Computed values

Ga on Si's site next to interstitial H in α-quartz SiO2 (space group P3221) (charge +1, spin 1/2, about C1 symmetry, nucleus: O with 2 Si at 1.59 to 1.64 Å, 2.53 Å from the atom with the most spin) was studied in HSE06 (remark: HSE06, which gave the structure, may spread the hole too far), where its isotropic ¹⁷O HFCC equals -13.0 MHz, its ¹⁷O anisotropic HFCC A_aniso (A∥ = A_iso + 2A_aniso) equals -14.8 MHz, its nuclear quadrupole coupling constant of ¹⁷O equals -4.76 MHz, its asymmetry parameter η equals 0.41, its site spin magnetisation (Voronoi-cell integration) equals 0.081 electrons and its integrated s spin density inside the atomic PAW sphere equals 0.002 electrons.